Simulation summary

r2SCAN predicts that the neutral Pt vacancy (V$_{\mathrm{Pt}}$) (next to 1 Mn and 11 Pt) in MnPt$_{8}$ (I4/mmm) (27-site supercell) has an avg. 1NN radial relaxation around the defect (+ outward, − inward) of -0.054 Å and a largest displacement of a host atom of 0.069 Å.